Simulation summary

Crystal & Symmetry & Case & Method & Remark & Result \\
\hline
O-terminated TiN(111) (1 ML of O on the sites of the next N layer, with H on one third of the O atoms) & - & N atom (in C5H9N2, which has no bond to the surface; bonded to 3 C; one of 2 alike) of reacted 1,3-dimethylimidazol-2-ylidene (turned into C5H9N2 (with H from the slab, with no bond to the surface)), coverage 1.08 per nm² & r²SCAN ΔSCF on r²SCAN+rVV10 geometries & its lab check passed, but had no case like this; an idealized termination; other products may be lower; the hole is probably overscreened in this small cell; a charge-transfer final state, so the main line may lie higher & N 1s core-electron binding energy (CEBE) from E$_F$ on a scale anchored to one measured line 401.99 eV; N 1s CLS relative to the substrate component 4.77 eV; final-state relaxation term in BE(N 1s) − BE(substrate N 1s) 0.73 eV \\
MgCl$_2$ (bulk) & R-3m & etch reaction MgCl2(s) + HNMe2(g) → MgCl(NMe2)(g) + HCl(g) & HSE06-D3(BJ)//r²SCAN+rVV10 & only r2SCAN+rVV10 has a lab check's verdict & overall energy of reaction per atom etched 4.41 eV \\
gas-phase dissociation Co(MeCp)H⁺ (rearranged) → Co(MeCp) + H⁺ & - & - & ωB97M-V//ωB97X-D3(BJ) & not checked against measurements & D(0 K) 9.22 eV \\
4H-SiC & - & Si monovacancy (V$_\text{Si}$), on the quasi-cubic site of Si, net spin 3 μB at charge -1 and 2 μB at charge -2, in a metastable form at charge -1 & HSE06 + one-dimensional multiphonon theory & from an extrapolated curve; such values missed their lab check badly, and real capture can be far faster & electron-capture cross section of the -1 charge state at 300 K, direct multiphonon process 1e-19 cm²; electron-capture cross section of the -1 charge state at 150 K, direct multiphonon process 2.5e-20 cm²; electron-capture cross section of the -1 charge state at 450 K, direct multiphonon process 2.3e-19 cm²; electron capture coefficient C$_n$ at 300 K by direct multiphonon capture, initial charge state -1 2e-12 cm³/s; apparent activation energy for thermally activated electron capture, from σ$_n$(T) near 300 K, capture at charge -1 0.05 eV \\
CHF$_2$CF + F channel of gas-phase CHF$_2$CF$_2$ dissociation & - & parent molecule: 1,1,2,2-tetrafluoroethyl radical & CCSD(T)//ωB97X-D3(BJ) & not checked against measurements & bond dissociation energy (BDE) at 0 K 4.70 eV \\
N_O defect in a-Ga-Zn-O (Ga/Zn = 5/1) & - & at an O site originally bonded to Ga at 1.85 Å, Ga at 1.85 Å, Ga at 1.89 Å & HISS & a learned potential made the glass; not checked against measurements, and a related check on crystals missed; one site in one model & (+/−) defect level below the bottom of the conduction band 1.54 eV; (+/−) defect level above the top of the valence band 2.90 eV \\
fluorite CaF$_2$ & - & Mg in an interstitial position (Mg$_\text{i}$), with the pure elements as reservoirs & rev-vdW-DF2 with HSE06 band edges & a lower state may be missing; not checked against measurements & E$_{form}$ (E$_F$ at midgap) -0.87 eV; q minimizing the formation energy E$_f$(q) at E$_F$ = E$_g$/2 above the VBM 2 e \\
an isolated pair of neutral He and Fe atoms & - & lowest electronic state found, relative to the separate atoms & scalar-relativistic Hartree-Fock & not checked against measurements & E$_{int}$ at R = 0.6 Å 72.66 eV; E$_{int}$ at R = 0.7 Å 45.45 eV; E$_{int}$ at R = 0.8 Å 29.32 eV; E$_{int}$ at R = 0.9 Å 19.27 eV; E$_{int}$ at R = 1 Å 13.00 eV; E$_{int}$ at R = 1.1 Å 9.050 eV \\
bare NiSi(010), in the setting Pnma, whose b is the shortest axis & - & surface Ni atom (bonded to 4 Si, and to Cl of the adsorbate; 0.2 Å above the adsorbate-free surface's top heavy atom) beside reacted SiMe2Cl2 (split into C2H6ClSi (on Ni and Si) and Cl (on Si)), coverage 0.89 per nm² & r²SCAN+rVV10 & the thin slab distorts; the surface is metastable, as it has a lower form; other products may be lower & smallest bonded Ni–Si distance 2.22 Å; longest Ni–Si bond 2.34 Å; bond length between surface Ni and adsorbate Cl 2.42 Å \\
FeB-type HfSi & Pnma & (001) top surface, current in that plane and perpendicular to [010], single crystal with fully diffuse surfaces & r²SCAN + a Boltzmann size-effect model & not checked against measurements; its bulk resistivity comes from a calculation that missed its lab check & 295 K resistivity of a 5 nm-thick film 42.1 μΩ-cm; 295 K resistivity of a 10 nm-thick film 31.4 μΩ-cm; 295 K resistivity of a 20 nm-thick film 25.1 μΩ-cm \\
3-atom molybdenum cluster on the (111) surface of silicon, each top Si atom capped by one H & - & lowest form found, including any reaction with the surface & r²SCAN+rVV10 & it reacts with the surface, and a lower structure may well be missing & min. d(Mo–Mo), intracluster 2.27 Å; minimum distance to surface H atoms 1.86 Å; Bader charge transfer from the cluster to the support (positive when the cluster loses electrons) 2.00 e; cluster net spin magnetic moment from Hirshfeld analysis 0.2 μ_B; E$_{adh}$ (vs. isolated cluster at its as-adsorbed geometry, positive if bound) 6.79 eV \\
orthorhombic La$_2$Zn$_5$Sn & Cmcm & r2SCAN structure, axes a < c < b & r²SCAN & - & mean Fermi velocity v$_F$ 4.16 ×10⁵ m/s \\